Calculated properties

Q: What does HISS give for an S vacancy near the interface of amorphous SiO2 on monolayer MoS2 (1.5 Å into the monolayer MoS2 from interface 2, total charge +1, reaction: H in the S vacancy → the vacancy + H on a nearby anion) (remark: one path at one site in one model; may include a change elsewhere in the stack; not checked against measurements)?
A: The activation barrier in the forward direction is 1.75 eV, the backward barrier is 1.20 eV and the reaction energy, ΔE is 0.54 eV.

Task: estimate the r2SCAN on HSE06 geometries result for a lutetium–indium defect pair (Lu_Hf–In_Hf) in monoclinic HfO2 (P2_1/c) (charge -1, spin 1/2, about C1 symmetry, nucleus: O with 2 Hf at 2.00 to 2.09 Å and 1 Lu at 2.15 Å, 2.83 Å from the atom with the most spin) (remark: this charge is never the stable one).
Answer: ¹⁷O quadrupole coupling constant 1.13 MHz and N↑ − N↓ in the atom's Voronoi cell 0.034 electrons

Q: What does r2SCAN give for a vacancy–phosphorus defect pair (V_In–P_In) in InP (charge -1, Cs symmetry, local vibrational mode: the 3rd highest of 10 found about its light atoms) (remark: further local modes may be missing)?
A: The harmonic vibrational wavenumber is 366 cm^-1 and the harmonic vibrational frequency (64-site supercell, single k-point) is 368 cm^-1.

Task: estimate the r2SCAN+rVV10 result for the band of the La-O stretch of O bonded to Hf and La (mixed with the skeletal bend at Hf bonded to three N and O; 2 modes per cell) at the reacting site after the step La-O-H* + Hf(NMe2)4 → La-O-Hf(NMe2)3* + HNMe2 (earlier: LaCp3 binds at O-H and loses Cp as CpH, then H2O replaces the grafted group's Cp with OH, releasing CpH (twice)) on α-cristobalite SiO2(101) slab bearing 4.9 single silanols (≡Si-OH) per square nanometer of surface (supercell cross-section 1.6 nm²) (remark: other bonds also changed, which the equation doesn't show; the product may have lower forms).
Answer: d_avg of the bonds involved in the stretching mode 2.238 angstrom and Cartesian interatomic force constant along the bond 6.7 eV/Å²

Task: estimate the r2SCAN result for a Ga atom (bonded to 4 O; 3.61 Å from the defect) at an O vacancy with one H 3.5 Å away (charge -1; as H on metal; the missing O was bonded to 3 In and 1 Ga; the metals nearest to the vacant site are In at 1.6 Å, In at 1.8 Å, In at 2.2 Å, Zn at 3.5 Å and Ga at 3.6 Å) in InGaZnO4 in the amorphous phase (remark: not checked against measurements; a learned potential made the glass; metals trap two of the electrons, and in HSE06 such forms are almost never as stable as charge +1; without the cell's charged background, about 0.2 eV higher per unit of positive charge; with the core hole its sign may differ).
Answer: initial-state chemical shift of the Ga 1s binding energy from its mean in the defect-free film -0.01 eV and initial-state ΔBE(Ga 1s) vs. the same atom without the defect 0.09 eV

Q: What does r2SCAN+rVV10 give for the etch step *Zr + *OH + HBr(g) → *Zr-Br + H2O(g) (HBr turning OH into H2O; once the site has reacted with 1 HBr) on clean m-ZrO2 (001) surface (supercell cross-section 1.07 nm²) (remark: the surface is metastable, as it has a lower form)?
A: The ΔE_ZPE of adsorption into the pre-reaction state is 0.04 eV.

Task: estimate the BEEF-vdW on rev-vdW-DF2 geometries result for an ordered monolayer of the carboxylic acid C9H18O2 (R-COOH → RCOO* + ½ H2, R = octyl) on (111) face of bare nickel (4.81 molecules/nm², 1 per cell) (remark: not checked against measurements).
Answer: reaction energy per molecule relative to the uncoated surface and gas-phase molecules (negative = favorable) -1.16 eV and work function Φ of the uncoated substrate 5.27 eV

Q: What does rev-vdW-DF2 give for the band of the Zn-O stretch of OH2 bonded to Zn (mixed with the antisymmetric Zn-O stretch of OH bonded to three Zn; 4 modes per cell) on hydroxylated wurtzite ZnO(10-10), with 3.0 terminal OH, 3.0 bridging OH and 3.0 H2O per nm² (1.3 nm² cell)?
A: The d_avg of the bonds involved in the stretching mode is 2.036 angstrom.

Task: estimate the result of a mean-field microkinetic model on rev-vdW-DF2 (worse than guessing on published processes) for ABC-type thermal ALD of Rh on Rh(100) (A = [RhCl(CO)2]2, B = O2, C = H2) (doses: 10 Pa for 2 s then 100 Pa for 10 s then 100 Pa for 10 s, with 5 s purges) (remark: this model missed its lab check; the model has no sink for the precursor's carbon, so any that stays limits growth; saturation is unsure, as dense layers rebuild the surface; by-products leave only because the model's crowding weakens their binding; unlimited, CVD-like growth from an endless supply of gas).
Answer: net growth per cycle (GPC) of Rh at 300 °C 85 atoms/nm² and net growth per cycle (GPC) of Rh at 400 °C 2600 atoms/nm²

Task: estimate the HSE06-D3(BJ)//r2SCAN+rVV10 result for the reaction Si-H* + WCl5 → Si-WCl4* + HCl (ligand exchange on a hydrogen-ended surface) on Si(100)-2×1 fully terminated by H–Si–Si–H dimers (slab area 1.18 nm² per cell) (remark: not checked against measurements).
Answer: ΔE_ads of the pre-reaction complex (negative when bound) -1.06 eV, reaction energy with reactants and products at infinite separation -0.51 eV, reaction energy ΔEr before product desorption, referenced to the separated reactants -0.50 eV and desorption energy of the gas-phase product -0.01 eV

Q: What does optB86b-vdW on r2SCAN geometries give for interstitial Rh in HfC (Fm-3m) (remark: not checked against measurements; it pushes an atom of C off its site)?
A: The dissolution energy of Rh, referenced to bulk Rh is 7.33 eV.

Q: What does HSE06 give for potassium incorporated on the silicon sublattice in 4H-CSi (P6_3mc) (4H, Si(k) site, charge state +1, 2 unpaired electrons) (remark: from a small supercell, whose images affect the defect strongly)?
A: The on-site force constant of K along the softest direction is 9.6 eV/Å², the K self-force constant in the principal direction of intermediate stiffness is 9.6 eV/Å² and the on-site force constant of K along the stiffest direction is 10.1 eV/Å².

Task: estimate the DD-PBE0 on HSE06 geometries result for silicon incorporated on the phosphorus sublattice in GaP (charge 0, spin 1/2, about Cs symmetry, nucleus: P with 4 Ga at 2.36 to 2.37 Å, 3.88 Å from the atom with the most spin, mean of 2 alike) (remark: probably depends on the cell's size; sensitive to the k-mesh; the isotropic part lacks core polarization).
Answer: A_iso(³¹P) 13.8 MHz and b(³¹P) (A∥ = a + 2b) 18.8 MHz

Task: estimate the harmonic transition-state theory on r2SCAN+rVV10//rev-vdW-DF2 result for the reaction Ti(N(CH3)2)Cl* → Ti(N(CH3)2)* + Cl* on Si/Ti-terminated C54-TiSi2(131) (axes a < b < c) (remark: the same calculation in rev-vdW-DF2 missed its lab check on barriers; the saddle has no imaginary mode on a rigid slab).
Answer: log10(kf/s⁻¹) at 200 °C -2.4, log10(kf/s⁻¹) at 300 °C 0.2, log10(kf/s⁻¹) at 400 °C 2.1 and log10 kb (s⁻¹ per site, unit coverages) at 300 °C 9.9

Q: What does RPBE give for Zn in fcc Ir (at the Σ5 (001) twist GB) (solute coverage of 1.35 nm⁻²) (remark: the same calculation in r2SCAN missed its lab check)?
A: The segregation energy at the most stable site, relative to the most stable site in bulk Ir (negative = bound) is -0.37 eV.

Task: estimate the rev-vdW-DF2 with spin-orbit coupling result for a bilayer of GaSe-type Ga2SSe (Se-Ga-Ga-S from the bottom) on HfS2 in AbC BccB stacking (atomic planes listed from the bottom, A/B/C for anions, layers strained to share one in-plane unit cell) (remark: not checked against measurements).
Answer: valence-band maximum (VBM) at Γ vs. vacuum above the slab -6.197 eV, layer 1 contribution to the VBM (layers counted from the bottom) 1 %, layer 2 contribution to the VBM (layers counted from the bottom) 99 %, M-point conduction-band minimum (CBM) measured from the upper-surface vacuum level -5.523 eV, proportion of the conduction-band-edge state localised in layer 1 from the bottom 99 % and proportion of the conduction-band-edge state localised in layer 2 from the bottom 1 %